{"compound": "Sm3Au3Bi4", "space_group": "I-43d, #220", "method": "r2SCAN+rVV10", "E_form [eV atom⁻¹]": -0.84}
{"compound": "C20H10Br2N2", "space_group": "C2/c, #15", "method": "r2SCAN+rVV10", "E_form [eV atom⁻¹]": 0.06}
{"compound": "GdY2Cu3In3", "space_group": "Amm2, #38", "method": "r2SCAN", "E_form [eV atom⁻¹]": -0.48}
{"compound": "YSc5Rh6", "space_group": "Cmmm, #65", "method": "r2SCAN", "E_form [eV atom⁻¹]": -1.02}
{"compound": "Y3Ir4Ge13", "space_group": "Pm-3n", "method": "r2SCAN", "E_form [eV atom⁻¹]": -0.51}
{"compound": "Cr2CoIr9", "space_group": "P4/mmm", "method": "r2SCAN", "E_form [eV atom⁻¹]": -0.15}
{"compound": "Ca2Pd(PO4)2", "space_group": "C2/m, #12", "method": "r2SCAN", "E_form [eV atom⁻¹]": -2.60}
{"compound": "Mg4Pd2CuAg", "space_group": "R-3m, #166", "method": "r2SCAN", "E_form [eV atom⁻¹]": -0.42}
{"compound": "MgFe3O(PO4)3", "space_group": "P21/m", "method": "r2SCAN+U", "E_form [eV atom⁻¹]": -2.29}
{"compound": "Cs2Mn(SO4)F3", "space_group": "P2_1/c, #14", "method": "r2SCAN+U", "E_form [eV atom⁻¹]": -2.42}
{"compound": "La2Pd5Ga", "space_group": "I4mm, #107", "method": "r2SCAN", "E_form [eV atom⁻¹]": -0.79}
{"compound": "ZrMnIr2", "space_group": "P4/mmm", "method": "r2SCAN", "E_form [eV atom⁻¹]": -0.78}
{"compound": "Mg3Ga11", "space_group": "Immm, #71", "method": "r2SCAN", "E_form [eV atom⁻¹]": -0.02}
{"compound": "NaNb2O4(AsO4)", "space_group": "P2_1/c, #14", "method": "r2SCAN", "E_form [eV atom⁻¹]": -2.40}
{"compound": "KVAsI6", "space_group": "P312, #149", "method": "r2SCAN+U+rVV10", "E_form [eV atom⁻¹]": -0.68}
{"compound": "LaAuOSe", "space_group": "P21", "method": "r2SCAN+rVV10", "E_form [eV atom⁻¹]": -2.09}
{"compound": "Ce3Pt5Si", "space_group": "Imma", "method": "r2SCAN", "E_form [eV atom⁻¹]": -1.19}
{"compound": "Ag2BeSiS4", "space_group": "I-4", "method": "r2SCAN", "E_form [eV atom⁻¹]": -0.66}
{"compound": "LaRu2Ga2C", "space_group": "P4/mmm, #123", "method": "r2SCAN", "E_form [eV atom⁻¹]": -0.48}
{"compound": "CuMg2O3", "space_group": "Immm, #71", "method": "r2SCAN+U", "E_form [eV atom⁻¹]": -2.24}
{"compound": "FeRh4Cu", "space_group": "P4/mmm", "method": "r2SCAN", "E_form [eV atom⁻¹]": 0.01}
{"compound": "Ba2Ir3PdSn4", "space_group": "P-4m2, #115", "method": "r2SCAN", "E_form [eV atom⁻¹]": -0.55}
{"compound": "CoGe13Si17P", "space_group": "Pm, #6", "method": "r2SCAN", "E_form [eV atom⁻¹]": 0.04}
{"compound": "LiNpSb2O8", "space_group": "Cmmm, #65", "method": "r2SCAN", "E_form [eV atom⁻¹]": -2.13}